TiMoReS6 in No. 156, at 1 GPa by HISS -> calculated band gap Eg 0.0 eV
Li4Zn3 in No. 191 by HSE -> average DOS within approximately ±0.2 eV of the Fermi level 0.261 states/eV per atom
ordered Ge0.75Si0.25C in No. 187, -1% uniaxial strain along [11-20] by rev-vdW-DF2 -> directionally averaged hole effective mass (harmonic mean) 0.605 m_e, E(ε) − E(0) 1.998 meV per atom, longitudinal stress in uniaxial tension (+) or compression (−) -4.182 GPa
MnFePt2Ni4 in Pmm2, -0.8% biaxial strain in the (001) plane by GGA-PBEsol -> length of lattice vector a 3.594 angstrom, unit-cell parameter b 3.638 angstrom, unit cell dimension c 7.337 angstrom, ρ_calc 12.74 g/cm^3, mean distance to the closest neighbouring atom 2.519 angstrom, shortest Ni nearest-neighbour distance 2.486 angstrom
La3Li2Sn2 in No. 71, on the lattice of La3Zn2Sn2 by vdW-DF -> average DOS within approximately ±0.2 eV of the Fermi level 1.055 states/eV per atom
MoAsF6 in No. 148 by r2SCAN50 -> strong optical absorption onset E_onset at 10 μm⁻¹ 8.008 eV, R at 589 nm 4.712 %, real part of the complex refractive index at 589 nm 1.554, extinction coefficient at 589 nm 0.000, real part of the complex refractive index at 193 nm 1.682, extinction coefficient at 193 nm 0.000
NiCo2CuAl4 in No. 166 by GGA-PBEsol -> cell volume per atom 12 Å³/atom
Cu5Ir in No. 38 by PET-OMat-S (machine-learned potential) -> formation energy 0.1 eV atom⁻¹
Zr3Ni2Cu in No. 65 by DFT-LDA -> average DOS within approximately ±0.2 eV of the Fermi level 1.121 states/eV per atom
MnCo4Al2Ga in No. 47 by PET-OMat-S (machine-learned potential) -> bulk modulus K 172 GPa
YGaSnSi in No. 123, on the lattice of YGaSiGe by HSE (remark: doubtful: the k-mesh, or the interpolation on it, may be too coarse) -> average DOS within approximately ±0.2 eV of the Fermi level 0.408 states/eV per atom
ordered W0.5Mo0.5O3, nanosheet, -0.8% biaxial strain in its plane by LDA+SOC -> directionally averaged hole effective mass (harmonic mean) 1.185 m_e
IrCo2Cu2Al5 in No. 12 by GGA-PBEsol -> formation energy -0.4 eV atom⁻¹
Ge2Sb2Se5 in No. 8, +1.5% uniaxial strain along [100] by r²SCAN (remark: doubtful: the cells may differ in a second way, such as a distortion that only some of them made, so their differences needn't come from the stated change) -> unit cell dimension c 9.146 angstrom, ρ_calc 5.410 g/cm^3, mean distance to the closest neighbouring atom 2.606 angstrom, shortest Sb nearest-neighbour distance 2.627 angstrom, longest Sb bond length in the first coordination shell 3.125 angstrom, average strain perpendicular to the loading direction -0.601 %
Cu2B2S3Se in No. 7, +3% uniaxial strain along [100] by GGA-PBEsol -> median ħω of optical transitions 4.898 eV, E(ε) − E(0) 6.562 meV per atom, longitudinal stress in uniaxial tension (+) or compression (−) 4.983 GPa
HfTaGe in I4/mmm by r²SCAN -> length of lattice vector a 3.856 angstrom, unit cell dimension c 14.69 angstrom, ρ_calc 13.14 g/cm^3, mean distance to the closest neighbouring atom 2.749 angstrom
Rb2KAg3Sb2 in No. 166, +1% biaxial strain in the (10-10) plane by r²SCAN -> E(ε) − E(0) 0.525 meV per atom, average in-plane stress (tensile positive) 0.253 GPa
BeCu2I4 in No. 121 by GGA-PBEsol -> cell volume per atom 29 Å³/atom
B2SbAs in No. 8, +2% uniaxial strain along [100] by HSE -> length of lattice vector a 13.41 angstrom, unit-cell parameter b 3.516 angstrom, unit cell dimension c 8.415 angstrom, ρ_calc 5.705 g/cm^3, mean distance to the closest neighbouring atom 2.125 angstrom, shortest As nearest-neighbour distance 2.035 angstrom
zirconium nitride (ZrN) in No. 189 by GGA-PBEsol -> bulk modulus K 223 GPa; vs measured: ZrN (cubic rocksalt, Fm-3m): bulk modulus = 249 GPa
Ti2VPtN in No. 123, -0.5% biaxial strain in the (110) plane by OFR2 -> average DOS within approximately ±0.2 eV of the Fermi level 0.607 states/eV per atom, E(ε) − E(0) 0.974 meV per atom, average in-plane stress (tensile positive) -2.301 GPa
Sc6CuTeSe in No. 189 by r2SCAN+SOC -> calculated band gap Eg 0.0 eV
Mg2Cu4SiGeS6Se2 in No. 8 by r²SCAN -> cell volume per atom 20 Å³/atom
Cd2AlIn3S8 in No. 166 by r²SCAN -> cell volume per atom 22 Å³/atom
ordered Sn3.5Si2.5Pb in No. 160 by PET-OMAD-S (machine-learned potential) (remark: without LO-TO splitting) -> top zone-centre optical mode 427 cm⁻¹
LaMnC2 in P41 by PET-OMat-S (machine-learned potential) -> bulk modulus K 138 GPa
beryllium telluride (BeTe) in No. 216 by GAM -> cell volume per atom 24 Å³/atom
Zr3VS3Se5 in No. 156 by r2SCAN+D3(BJ) -> net magnetic moment μ 0.1 μ_B/atom
W4AuGeC2 in No. 187 by SevenNet-0 (machine-learned potential) (remark: without LO-TO splitting) -> top zone-centre optical mode 581 cm⁻¹
ZnCdGe2P2As2 in No. 5, +3% shear strain between [010] and [100] by HSE -> calculated Eg (direct) 1.205 eV, directionally averaged hole effective mass (harmonic mean) 0.181 m_e, E(ε) − E(0) 3.486 meV per atom, shear stress σs 1.647 GPa
Ba3Al2Se6 in No. 139 by r²SCAN -> ρ_calc 4.850 g/cm^3, mean distance to the closest neighbouring atom 2.691 angstrom, length of lattice vector a 4.946 angstrom, unit cell dimension c 26.31 angstrom, first-shell ⟨d⟩ at the Se site 2.524 angstrom
Ni2GeSi in P4/nmm, +3% biaxial strain in the (001) plane, other dimensions held by DFT-LDA (remark: doubtful) -> average DOS within approximately ±0.2 eV of the Fermi level 0.330 states/eV per atom